Simulation summary

According to ωB97M-V/SMD//B3LYP-D4, the aqueous cleavage of the Si-N bond of Si(OSiH3)3-NHSiH3 (a cluster model of silicon oxynitride) by acid hydrolysis with H3O⁺ (3 further explicit waters, etchant at 1 mol/L, associative path) (remark: this method missed its lab check) has a free energy of the pre-reaction complex with respect to the isolated reactants at 25 °C of 37.3 kJ mol⁻¹, a Gibbs energy of activation Δ‡G for TS1 measured from the isolated reactants (formation of the Si-O bond, 25 °C) of 53.1 kJ mol⁻¹, a ΔG of the adduct intermediate with respect to the separate reactants at 25 °C of 37.8 kJ mol⁻¹, a ΔG(TS2, Si–N cleavage + H transfer) vs. separated reactants at 25 °C of 52.4 kJ mol⁻¹ and a Gibbs free energy change from the separated reactants to the product complex at 25 °C of -22.2 kJ mol⁻¹. At the ωB97M-V/SMD//B3LYP-D4 level, the aqueous cleavage of the Si-O bond of C6H18O3Si3 (SMILES C[Si]1(C)O[Si](C)(C)[O:2][Si:1](C)(C)O1, between its mapped atoms) by water (pure water, 3 explicit water molecules added, direct reaction, no adduct formed) (remark: this method missed its lab check) shows a free energy of the pre-reaction complex with respect to the isolated reactants at 25 °C of 23.0 kJ mol⁻¹, a ΔG(separated reactants → TS, 25 °C) for concerted Si–O bond formation and cleavage with 4 H transfers of 142.4 kJ mol⁻¹ and a Gibbs free energy change from the separated reactants to the product complex at 25 °C of 20.2 kJ mol⁻¹. According to r²SCAN-D4/SMD//B3LYP-D4, the aqueous cleavage of the V-O bond of VO(OH)2-OVO(OH)2 (a cluster model of V2O5) by HCl (3 further explicit waters, etchant at 1 mol/L, its parts already together, a path on which the metal first binds the new group) (remark: this method missed its lab check; includes the metal's uptake of water; the metal may hold too few waters; forms with a further bridge, which can be much lower, were left out) has a free energy of the pre-reaction complex with respect to the isolated reactants at 25 °C of 11.4 kJ mol⁻¹, a Gibbs free energy difference ΔG at 25 °C of transition state 1 (V-Cl formation accompanied by H transfer) with respect to the sum of the isolated reactants of 47.9 kJ mol⁻¹, a relative free energy of the pre-cleavage intermediate carrying a new non-aqua ligand on the metal (25 °C, sum of isolated reactants set to zero) of 34.1 kJ mol⁻¹, a ΔG(isolated reactants → transition state 2) for cleavage of the V–O bond at 25 °C of 50.9 kJ mol⁻¹ and a Gibbs free energy change from the separated reactants to the product complex at 25 °C of 19.2 kJ mol⁻¹. According to PBE0-D3(BJ)/SMD//B3LYP-D4, OH⁻ attack on the germanium model cluster GeH(GeH₃)F-H in water with cleavage of the Ge–H bond (associative pathway, 3 additional explicit waters, etchant concentration 1 mol/L) (remark: this method missed its lab check) has a free energy of the pre-reaction complex with respect to the isolated reactants at 25 °C of 33.3 kJ mol⁻¹, a G(first intermediate, adduct) − G(separated reactants) at 25 °C of 3.5 kJ mol⁻¹, a relative Gibbs energy ΔG of INT2 (bond cleaved, incoming group bound to the central atom, 25 °C, separated reactants as zero) of 89.2 kJ mol⁻¹ and a Gibbs free energy change from the separated reactants to the product complex at 25 °C of -10.9 kJ mol⁻¹. According to DLPNO-CCSD(T)/CBS//B3LYP-D4 plus ωB97M-V/SMD solvation, HF₂⁻-induced Si–O bond scission in Si(CH₃)₃–OH (low-k OSG cluster model) in aqueous solution (adduct-free direct pathway, 1 M etchant, 3 added explicit waters) (remark: this method missed its lab check) has a free energy of the pre-reaction complex with respect to the isolated reactants at 25 °C of 22.1 kJ mol⁻¹, a ΔG‡ relative to separated reactants (Si-F forming, Si-O breaking, H transfer, 25 °C) of 82.8 kJ mol⁻¹ and a Gibbs free energy change from the separated reactants to the product complex at 25 °C of 18.5 kJ mol⁻¹. At the ωB97M-V/SMD//B3LYP-D4 level, the reaction of the OH⁻ anion with GeH(SiH₃)F–SiH₃ (model compound for SiGe) that cleaves the Ge–Si linkage in water (associative pathway, 3 additional explicit waters, etchant concentration 1 mol/L) (remark: this method missed its lab check) shows a free energy of the pre-reaction complex with respect to the isolated reactants at 25 °C of 32.3 kJ mol⁻¹, a G(first intermediate, adduct) − G(separated reactants) at 25 °C of -10.9 kJ mol⁻¹, a relative Gibbs energy ΔG of INT2 (bond cleaved, incoming group bound to the central atom, 25 °C, separated reactants as zero) of 82.1 kJ mol⁻¹, a ΔG(separated reactants → H-transfer TS3) at 25 °C of 88.3 kJ mol⁻¹ and a Gibbs free energy change from the separated reactants to the product complex at 25 °C of -32.1 kJ mol⁻¹. At the r²SCAN-D4/SMD//B3LYP-D4 level, H₂PO₄⁻-induced Si–O bond scission in Si(CH₃)₃–OSiH₃ (low-k OSG cluster model) in aqueous solution (adduct-free direct pathway, 1 M etchant, 3 added explicit waters) (remark: this method missed its lab check) shows a free energy of the pre-reaction complex with respect to the isolated reactants at 25 °C of 21.0 kJ mol⁻¹, a Gibbs energy of the transition state relative to the separated reactants (Si-O forms and Si-O breaks, 25 °C) of 114.4 kJ/mol and a Gibbs free energy change from the separated reactants to the product complex at 25 °C of 10.9 kJ mol⁻¹. According to LC-ωPBE-D3(BJ)/SMD//B3LYP-D4, the aqueous oxidation of the Si-Si bond of Si(AsH2)(SiH3)(OH)-SiH3 (a cluster model of silicon with arsenic) by HO2⁻ (microsolvated by 3 additional H2O, c(etchant) = 1 mol/L, oxidation in multiple steps) (remark: this method missed its lab check) has a free energy of the pre-reaction complex with respect to the isolated reactants at 25 °C of -13.2 kJ mol⁻¹, a Gibbs energy of activation Δ‡G for TS1 measured from the isolated reactants (formation of the Si-O bond, 25 °C) of 24.2 kJ mol⁻¹, a ΔG of the adduct intermediate with respect to the separate reactants at 25 °C of 5.6 kJ mol⁻¹, a ΔG‡ of TS2 for Si–O formation with Si–Si cleavage, O–O cleavage and H transfer at 25 °C, measured from the separated reactants of 37.3 kJ mol⁻¹ and a Gibbs free energy change from the separated reactants to the product complex at 25 °C of -527.5 kJ mol⁻¹. At the LC-ωPBE-D3(BJ)/SMD//B3LYP-D4 level, the aqueous cleavage of the Si-O bond of Si(CH3)3-OSiH3 (a cluster model of a low-k organosilicate) by water (helped by H2PO4⁻) (adduct-free direct pathway, 1 M etchant, 3 added explicit waters) (remark: this method missed its lab check) shows a free energy of the pre-reaction complex with respect to the isolated reactants at 25 °C of 14.7 kJ mol⁻¹, a ΔG(separated reactants → TS, 25 °C) for concerted Si–O bond formation and cleavage with 4 H transfers of 126.7 kJ mol⁻¹ and a Gibbs free energy change from the separated reactants to the product complex at 25 °C of 28.7 kJ mol⁻¹. According to LC-ωPBE-D3(BJ)/SMD//B3LYP-D4, the aqueous cleavage of the Si-O bond of SiF2-O in the ring SiF2O(SiH2O)4 (a cluster model of SiO2) by OH⁻ (3 further explicit waters, etchant at 1 mol/L, associative path) (remark: this method missed its lab check) has a free energy of the pre-reaction complex with respect to the isolated reactants at 25 °C of 42.3 kJ mol⁻¹, a ΔG of the adduct intermediate with respect to the separate reactants at 25 °C of -57.1 kJ mol⁻¹, a ΔG(isolated reactants → transition state 2) for cleavage of the Si–O bond at 25 °C of 8.3 kJ mol⁻¹ and a Gibbs free energy change from the separated reactants to the product complex at 25 °C of -44.1 kJ mol⁻¹. According to PBE0-D3(BJ)/SMD//B3LYP-D4, the attack of HF(aq) that breaks the Si–N bond of Si(NH₂)F₂-NH₂ (a cluster representing silicon nitride) (associative pathway, 3 additional explicit waters, etchant concentration 1 mol/L) (remark: this method missed its lab check) has a free energy of the pre-reaction complex with respect to the isolated reactants at 25 °C of 21.4 kJ mol⁻¹, a Gibbs free energy difference ΔG at 25 °C of transition state 1 (Si-O formation accompanied by H transfer) with respect to the sum of the isolated reactants of 34.3 kJ mol⁻¹, a G(first intermediate, adduct) − G(separated reactants) at 25 °C of 10.3 kJ mol⁻¹, a relative Gibbs energy of TS2 (2 H transfers, 25 °C, separated reactants = 0) of 15.0 kJ mol⁻¹, a ΔG of the second intermediate vs. separated reactants (adduct, 25 °C) of -25.8 kJ mol⁻¹ and a Gibbs energy ΔG of transition state 3 (involving 2 hydrogen transfers) at 25 °C referenced to the reactants at infinite separation of -20.9 kJ mol⁻¹. According to ωB97M-V/C-PCM//B3LYP-D4, H₂O₂-mediated Ge–O bond scission in the GeO₂ model cluster GeCl(OH)₂-OGeH₃ in water without cleavage of the etchant's O–O bond (associative pathway, 3 additional explicit waters, etchant concentration 1 mol/L) (remark: this method missed its lab check) has a free energy of the pre-reaction complex with respect to the isolated reactants at 25 °C of 18.7 kJ mol⁻¹, a Gibbs free energy difference ΔG at 25 °C of transition state 1 (Ge-O formation accompanied by H transfer) with respect to the sum of the isolated reactants of 45.4 kJ mol⁻¹, a G(first intermediate, adduct) − G(separated reactants) at 25 °C of 35.1 kJ mol⁻¹, a ΔG‡(TS2, H transfer) measured from the separated reactants at 25 °C of 39.5 kJ mol⁻¹, a ΔG of the second intermediate vs. separated reactants (adduct, 25 °C) of 27.6 kJ mol⁻¹ and a ΔG‡ for Ge-O bond cleavage via TS3 measured from the separated reactants at 25 °C of 42.3 kJ mol⁻¹.